PBEsol predicts that a Ge dopant on a Mn site in AlB2-type manganese diboride (substitution level 1/8) (remark: not the ground state; doubtful: it relaxed to a cell whose proportions differ from the given one's by over 8%) has a density of states within about 0.4 eV of the Fermi level of 0.425 states/eV per atom, a spin polarisation near the Fermi level of 1.84 %, a net spin moment of the cell of 12.36 μB and a largest spin moment on one atom of 2.010 μB.
r²SCAN+SOC predicts that Ga substituting for Cd in CdBi2 (I4122) (1 in 8) has a density of states within about 0.4 eV of the Fermi level of 0.219 states/eV per atom.